DFT results

1. MgY2Se3, (001) film, approximately 9 Å thick, indexed in the unit cell of the ordered structure: HSE06 calculated Eg 0.00 eV
2. Na2PdCl6, neutral Na-on-Pd antisite in a sheet, cell size N_atoms = 36: r2SCAN height difference Δz between the highest and lowest atoms 3.262 angstrom, mean outward NN displacement Δr around the defect 0.395 angstrom, maximum host-atom displacement 0.408 angstrom
3. ScCoC2 (100) surface (space group P4/nmm), slab thickness = 15.0 Å: PBEsol near-Fermi-level density of states (DOS, window half-width ≈ 0.2 eV) 0.248 states/eV per atom
4. TiSi6C7 (space group Imm2): GFN1-xTB (tight binding) isotropic shear modulus μ (Hill approximation) 106.0 GPa, isotropic Young's modulus in the Voigt–Reuss–Hill (VRH) scheme 268.4 GPa, Poisson's ratio νH in the Hill approximation 0.266